Q: What does transition-state theory on r²SCAN+rVV10 give for the reaction C4H11O3Si* + H* → Si(nBu)(OH)3 at a full inhibitor layer of butyltrihydroxysilane (bound by Si(nBu)(OH)3 + H* → SiC4H11O2* + H2O; 2.8 per nm²) on amorphous SiO2 with 4.1 OH per nm² (1.45 nm² cell) (remark: this method missed its lab check on layers' densities and losses; a higher saddle may lie on the way; one patch of a glass that a learned potential made; the saddle covers only part of the step; the slab has a lower form)?
A: The log10 of the net rate per site in s⁻¹, ignoring competing reactions (150 °C) is -14.2, the log10 of the net rate per site in s⁻¹, ignoring competing reactions (250 °C) is -7.5, the log10 of the net rate per site in s⁻¹, ignoring competing reactions (350 °C) is -3.0 and the log10 of the net rate per site in s⁻¹, ignoring competing reactions (450 °C) is 0.2.

Q: What does transition-state theory on HSE06-D3(BJ)//r²SCAN+rVV10 give for the reaction Mo(CO)6 → Mo(CO)5* + CO at a full inhibitor layer of butyltrihydroxysilane (bound by Si(nBu)(OH)3 + NH2* → SiC4H11O3* + NH3; 3.4 per nm²) on amorphous Si3N4 with 4.3 NH2 and 4.3 NH per nm² (1.16 nm² cell, gas at 10 Pa) (remark: not checked against measurements; from a constrained structure, not a true saddle; its edge-sharing tetrahedra may be unusually reactive; one patch of a glass that a learned potential made; the final products' energy is unknown; the slab has a lower form; with estimated vibrations)?
A: The log10 of the net rate per site in s⁻¹, ignoring competing reactions (150 °C) is -48.1, the log10 of the net rate per site in s⁻¹, ignoring competing reactions (250 °C) is -39.0 and the log10 of the net rate per site in s⁻¹, ignoring competing reactions (350 °C) is -32.7.

Task: estimate the transition-state theory on rev-vdW-DF2//r²SCAN+rVV10 result for the reaction RuO4 → RuO3* + O* at a full inhibitor layer of trimethoxy(propyl)silane (bound by Si(nPr)(OMe)3 → SiC6H15O3* + ½ H2; 1.9 per nm²) on bare Ru(0001) surface (10 Pa gas pressure, 1.57 nm² cell) (remark: not checked against measurements; a structure isn't fully relaxed; from a constrained structure, not a true saddle; its electronic state is in doubt; with estimated vibrations).
Answer: log10 of the net rate per site in s⁻¹, ignoring competing reactions (150 °C) 4.3, log10 of the net rate per site in s⁻¹, ignoring competing reactions (250 °C) 4.3 and log10 of the net rate per site in s⁻¹, ignoring competing reactions (350 °C) 4.2

Q: What does transition-state theory on r²SCAN+rVV10 give for the reaction Hf(OtBu)4 → Hf(OtBu)3* + OtBu* (Hf(OtBu)4 = tetrakis(tert-butoxo)hafnium) at a full inhibitor layer of butanal (bound by butanal → C4H7O* + ½ H2; 4.0 per nm²), less one molecule per cell, on bare W(110) (1.48 nm² cell, gas at 10 Pa) (remark: not checked against measurements; from a constrained structure, not a true saddle; with estimated vibrations)?
A: The log10 of the net rate per site in s⁻¹, ignoring competing reactions (150 °C) is -26.2, the log10 of the net rate per site in s⁻¹, ignoring competing reactions (250 °C) is -22.6 and the log10 of the net rate per site in s⁻¹, ignoring competing reactions (350 °C) is -20.6.